{"compound": "a-InGaZnO4 (cooling rate 270 K/ps)", "system": "O atom (bonded to 1 In and 2 Ga; to 2 In and 2 Ga without the defect; 3.10 Å from the defect) at an O vacancy (charge 0; the missing O was bonded to 2 In and 1 Ga; nearest metals In at 1.7 Å, In at 1.8 Å, Ga at 2.4 Å, Ga at 3.5 Å and In at 3.7 Å)", "method": "r²SCAN", "remark": "not checked against measurements; a learned potential made the glass; includes a lasting rearrangement of the glass; with the core hole its sign may differ", "ΔE_B(O 1s, initial state) with respect to the pristine-film O average [eV]": 0.61, "O 1s binding energy shift in the initial-state approximation, relative to the same atom without the defect [eV]": 0.38}